{"formula": "amorphous Si₃N₄ film surface with NH₂ and NH site densities of 4.3 and 4.3 nm⁻², respectively", "case": "Mo(C6H6)2 adsorbed, 1.16 nm² periodic slab model", "xc": "transition-state theory on HSE06-D3(BJ)//r2SCAN+rVV10", "remark": "not checked against measurements; a structure isn't fully relaxed; one patch of a glass that a learned potential made; the slab has a lower form", "Arrhenius E_des for intact molecular desorption at 250 °C [eV]": 0.82, "log10 of the rate constant for non-dissociative desorption in s⁻¹ at 150 °C": 7.0, "log10 of the rate constant for non-dissociative desorption in s⁻¹ at 250 °C": 8.8, "log10 of the rate constant for non-dissociative desorption in s⁻¹ at 350 °C": 10.1, "log10 of the rate constant for non-dissociative desorption in s⁻¹ at 450 °C": 11.0}
{"formula": "a-InGaZnO (In:Ga:Zn = 1:1:4)", "case": "O atom (neighbours Zn at 1.95 Å (which has 4 O), In at 2.04 Å (5 O), In at 2.10 Å (6 O)), no defects, quench #2, broadening = 1 eV, energy calibrated to expt. ZnO peak", "xc": "LAK with a full core hole on r2SCAN geometries", "remark": "not checked against measurements; a learned potential made the glass", "X-ray absorption cross-section σ at O K-edge peak 1 of 3 [Mb]": 0.81, "oxygen K-edge photoabsorption cross section at peak 2 of 3 [Mb]": 0.56, "peak absorption cross section σ_peak at the oxygen K edge (3rd peak out of 3) [Mb]": 0.65}